First-principles data

Ca2Ni3RuGe4 (#115) | r²SCAN | interband ε2 (0.5 eV): 44 | interband ε2 (0.75 eV): 39 | interband ε2 (1 eV): 34 | interband ε2 (1.25 eV): 37 | interband ε2 (1.5 eV): 30 | interband ε2 (2 eV): 15
Zr5Hg3 (P4/mmm) | r²SCAN | interband ε2 (0.5 eV): 58 | interband ε2 (0.75 eV): 37 | interband ε2 (1 eV): 34 | interband ε2 (1.25 eV): 27 | interband ε2 (1.5 eV): 25 | interband ε2 (2 eV): 19
MoZn7 (Fm-3m) | r²SCAN | interband ε2 (0.5 eV): 67 | interband ε2 (0.75 eV): 53 | interband ε2 (1 eV): 30 | interband ε2 (1.25 eV): 20 | interband ε2 (1.5 eV): 17 | interband ε2 (2 eV): 16
Y2Ni4GaSi3 (P-4m2) | r²SCAN | interband ε2 (3 eV): 8.9 | interband ε2 (5 eV): 8.0
Ra2SrRuO6 (#225) | r²SCAN | interband ε2 (0.5 eV): 0.56 | interband ε2 (0.75 eV): 0.06 | interband ε2 (1 eV): 1.2 | interband ε2 (1.25 eV): 5.6 | interband ε2 (1.5 eV): 2.4 | interband ε2 (2 eV): 3.2
Ti6AuC4 (#63) | r²SCAN | interband ε2 (0.5 eV): 55 | interband ε2 (0.75 eV): 46 | interband ε2 (1 eV): 38 | interband ε2 (1.25 eV): 21 | interband ε2 (1.5 eV): 16 | interband ε2 (2 eV): 15
Y8P3Te3Se (#166) | r²SCAN+rVV10 | interband ε2 (0.5 eV): 59 | interband ε2 (0.75 eV): 19 | interband ε2 (1 eV): 13 | interband ε2 (1.25 eV): 8.4 | interband ε2 (1.5 eV): 7.2 | interband ε2 (2 eV): 6.3
Hf2TiNbO (#123) | r²SCAN | interband ε2 (3 eV): 13 | interband ε2 (5 eV): 9.7
La4Pd2Ag5 (#10) | r²SCAN | interband ε2 (3 eV): 9.1 | interband ε2 (5 eV): 5.7
CaYMg2 (#123) | r²SCAN | interband ε2 (0.5 eV): 66 | interband ε2 (0.75 eV): 37 | interband ε2 (1 eV): 18 | interband ε2 (1.25 eV): 16 | interband ε2 (1.5 eV): 16 | interband ε2 (2 eV): 9.7
AgZn2Ga8 (#12) | r²SCAN | interband ε2 (3 eV): 14 | interband ε2 (5 eV): 3.0
La4AsP2S (#74) | r²SCAN+rVV10 | interband ε2 (3 eV): 6.3 | interband ε2 (5 eV): 7.3
Ru2FeGa (Fm-3m) | r²SCAN | interband ε2 (3 eV): 21 | interband ε2 (5 eV): 7.5
La8Ag2In (#12) | r²SCAN | interband ε2 (0.5 eV): 91 | interband ε2 (0.75 eV): 63 | interband ε2 (1 eV): 45 | interband ε2 (1.25 eV): 39 | interband ε2 (1.5 eV): 32 | interband ε2 (2 eV): 21
Ti4Fe3Pt (#123) | r²SCAN | interband ε2 (3 eV): 19 | interband ε2 (5 eV): 9.9
Pd5Sb (#12) | r²SCAN | interband ε2 (3 eV): 9.8 | interband ε2 (5 eV): 6.1
CaMg4Au (#51) | r²SCAN | interband ε2 (0.5 eV): 96 | interband ε2 (0.75 eV): 48 | interband ε2 (1 eV): 35 | interband ε2 (1.25 eV): 28 | interband ε2 (1.5 eV): 29 | interband ε2 (2 eV): 14
Sc8CO4N3 (#166) | r²SCAN | interband ε2 (3 eV): 2.8 | interband ε2 (5 eV): 3.8
Sc6Ni5Pd (#65) | r²SCAN | interband ε2 (3 eV): 11 | interband ε2 (5 eV): 10
Hf5N4 (#166) | r²SCAN | interband ε2 (3 eV): 5.4 | interband ε2 (5 eV): 3.8
MnNiCuGa (#216) | r²SCAN | interband ε2 (0.5 eV): 24 | interband ε2 (0.75 eV): 17 | interband ε2 (1 eV): 8.6 | interband ε2 (1.25 eV): 16 | interband ε2 (1.5 eV): 11 | interband ε2 (2 eV): 11
PdPtCuAg (#160) | r²SCAN | interband ε2 (0.5 eV): 33 | interband ε2 (0.75 eV): 30 | interband ε2 (1 eV): 27 | interband ε2 (1.25 eV): 24 | interband ε2 (1.5 eV): 21 | interband ε2 (2 eV): 17
1T-PdS2 (#164) | r²SCAN+rVV10 | interband ε2 (0.5 eV): 6.9 | interband ε2 (0.75 eV): 22 | interband ε2 (1 eV): 44 | interband ε2 (1.25 eV): 49 | interband ε2 (1.5 eV): 30 | interband ε2 (2 eV): 27
Mg8IrBi2 (#12) | r²SCAN | interband ε2 (0.5 eV): 28 | interband ε2 (0.75 eV): 16 | interband ε2 (1 eV): 21 | interband ε2 (1.25 eV): 31 | interband ε2 (1.5 eV): 28 | interband ε2 (2 eV): 26